Compound	Space group	System	Functional	Result
CaVF5	#15	Cl_{F} (site 3 of 3), sublattice concentration 1/20	HISS	calculated largest eigenvalue gap in the neighborhood of the Fermi level 4.815 eV; calculated gap between the highest occupied and lowest unoccupied levels 4.815 eV; cell spin magnetic moment 8 Bohr magnetons; maximum local spin moment 1.648 Bohr magnetons
Hf3Cu6Ga5	C2/m	neutral Hf vacancy (17-fold site), 28-atom cell	HSE06 hybrid DFT	DOS within ~0.4 eV of EF 0.343 states/eV per atom
TaNiSi	#62	-	r2SCAN meta-GGA	E_form -0.71 eV per atom
PtAgF6	#163	-	DFT (PBEsol)	second-order elastic constant C33 51.96 GPa; second-order elastic constant C44 6.29 GPa; νH 0.396
La3Ni	Pnma	(100) surface, 7.0 Å film	PET-OMat-S (machine-learned potential)	surface energy 0.79 J m⁻²
Chevrel-phase Mo3Te4	-	Br_{Te} (3-fold site), sublattice concentration 1/16	r2SCAN meta-GGA	substitutional energy -0.80 eV
HgZnSeTe	#1	-	DFT-LDA	calculated gap between the highest occupied and lowest unoccupied levels 0.052 eV
CsTlCu2Cl4	I222	(010) surface, 7.9 Å film	HSE06 hybrid DFT	ionization potential 6.96 eV